Calculated properties

Compound & Symmetry & Case & Functional & Remark & Principal ⁶⁹Ga hyperfine value (smallest in size) [MHz] & Principal ⁶⁹Ga hyperfine value (middle in size) [MHz] & Principal ⁶⁹Ga hyperfine value (largest in size) [MHz] \\
\hline
wurtzite GaN & P63mc & Ca on Ga's site next to Sc on Ga's site, charge 0, spin 1/2, about C1 symmetry, nucleus: Ga with 4 N at 1.92 to 1.99 Å, 1.99 Å from the atom with the most spin & HSE06 & the isotropic part lacks core polarization & -76.6 & -80.3 & -84.7 \\